NiRuSrSi2 [I-4m2] / DFT-PBEsol / incompressibility: 98 GPa
V2ZnMg2O8 [C2/m] / DFT-PBEsol / incompressibility: 122 GPa